First-principles data

Crystal; Case; Functional; Remark; Fermi level, counted upwards from the conduction band minimum, at which the ion takes two electrons and parts into a neutral O vacancy and a distant ion (charge +1) [eV]
amorphous indium zinc oxide (1:5 In:Zn) with one O replaced by F; mean over sites; HISS; "a learned potential made the glass; not checked against measurements; the sites that gave a value needn't be typical; some of the neutral vacancies are shallow in r2SCAN, and may ionise in a larger cell"; 0.54
fluorine incorporated in place of oxygen in an amorphous oxide of In, Ga and Zn in the atomic ratio 3:2:1; at an O site originally bonded to Ga at 1.82 Å, Zn at 1.88 Å, In at 2.14 Å; HISS; "a learned potential made the glass; not checked against measurements; one site in one model"; 0.29
fluorine incorporated in place of oxygen in an amorphous oxide of In, Ga and Zn in the atomic ratio 3:1:1; at an O site originally bonded to Ga at 1.87 Å, In at 2.18 Å, In at 2.25 Å, In at 2.30 Å; HSE06 (relaxed in HSE06); "a learned potential made the glass; not checked against measurements; one site in one model"; 0.76
F_O in a-InGaZnO4 (cooling rate 270 K/ps); at an O site originally bonded to Ga at 1.82 Å, In at 2.14 Å, In at 2.32 Å; DD-PBE0; "a learned potential made the glass; not checked against measurements; one site in one model"; 0.03